{"compound": "non-crystalline In-Ga oxide of metal composition In:Ga = 1:5", "system": "O atom (bonded to 3 Ga; 1.87 Å from the defect) at interstitial H (charge -1; as a hydroxyl; nearest metals Ga at 2.5 Å, Ga at 2.5 Å, Ga at 2.6 Å, Ga at 2.6 Å and Ga at 3.0 Å)", "method": "r²SCAN", "remark": "not checked against measurements; a learned potential made the glass; metals trap two of the electrons, and in HSE06 such forms are almost never as stable as charge +1; without the cell's charged background, about 0.2 eV higher per unit of positive charge; with the core hole its sign may differ", "initial-state contribution to the O 1s binding energy shift from the average over O atoms in the defect-free film [eV]": 0.04, "O 1s BE shift (initial state only, same atom, defective minus pristine) [eV]": 0.17}